Simulation summary

According to harmonic transition-state theory on RPBE//rev-vdW-DF2, the reaction WOCl4* → WCl4* + O* on Si-terminated tetragonal WSi2(112) precovered with 18.5 W per nm² (1.24 nm² cell) (remark: the barrier may be far too high, as the path may not begin at the reactant's lowest pose; the saddle has no imaginary mode on a rigid slab; the layer is metastable; may be too fast, as any rise to the separated fragments isn't counted; further bonds break past the saddle) has a common logarithm of the reaction probability per molecule striking the surface from the gas at 300 °C of 0.0.

According to r²SCAN, an In atom (bonded to 6 O; to 5 O without the defect; 2.80 Å from the defect) at interstitial H (charge -1; as a hydroxyl; nearest metals In at 2.4 Å, In at 2.7 Å, In at 2.8 Å, Ga at 2.9 Å and In at 3.4 Å) in amorphous mixed oxide of indium, gallium and zinc in the atomic proportions 10:1:1 (remark: not checked against measurements; a learned potential made the glass; the structure isn't a minimum in HSE06; it may ionize in a larger cell; metals trap two of the electrons, and in HSE06 such forms are almost never as stable as charge +1; includes a lasting rearrangement of the glass; without the cell's charged background, about 0.2 eV higher per unit of positive charge; with the core hole its sign may differ) has an initial-state In 1s core-level binding energy shift relative to the In average in the defect-free film of -0.38 eV and an initial-state In 1s core-level shift (CLS) from the same atom's binding energy in the pristine structure of 0.07 eV.

According to PBEsol at r2SCAN's lattice, the Zn-N pair (ZnSn–NO) in rutile tin dioxide in P4₂/mnm (charge +2, C1 symmetry) has an interatomic distance d_N–O from the defect N, averaged over 2 adjacent O atoms of 1.364 Å.

According to r2SCAN on HSE06 geometries, the vacancy-Ga pair (VO–GaTi) in rutile titanium dioxide in P4₂/mnm (charge 0, spin 1/2, about C1 symmetry, nucleus: Ti with 6 O at 1.86 to 2.03 Å, 2.83 Å from the atom with the most spin) (remark: the defect's images may have set the spin's place) has a Voronoi spin population of the atom of 0.116 electrons.